{"formula": "ordered Sn₀.₅Si₀.₅O₂", "sg": "Cmmm", "xc": "DFT (PBE)", "cell volume per atom [A^3/atom]": 10.2}
{"formula": "Cd₂Zn₄S₃Te₂Se", "sg": "Cm", "xc": "DFT (r2SCAN)", "cell volume per atom [A^3/atom]": 24.9}